When the reaction Ru(Me-amd)2(CO)2* + H* → Ru(Me-amd)(CO)2* + HMe-amd* on Ru(0001) (HMe-amd: N,N'-dimethylacetamidine, Me-amd: N,N'-dimethylacetamidinate) is calculated with optB88-vdW//rev-vdW-DF2 (remark: the same calculation in rev-vdW-DF2 missed its lab check; the saddle is only one stage's, and another may be higher; DFT didn't follow the whole path), the reaction barrier referenced to the separately adsorbed reactants is 0.80 eV. When the reaction CCHCHC* + O* → CCHCC* + OH* on Mo(110) is calculated with r²SCAN+rVV10//rev-vdW-DF2 (remark: the same calculation in rev-vdW-DF2 missed its lab check), the reaction barrier referenced to the separately adsorbed reactants is 2.37 eV. We ran rev-vdW-DF2 on the reaction CH₃CH₂OH* + Cl* → CH₃CH₂O* + HCl* on the Rh(111) surface (remark: this method missed its lab check; a lower path, on which other bonds change too, may exist) and found that its reaction barrier referenced to the separately adsorbed reactants is 1.74 eV.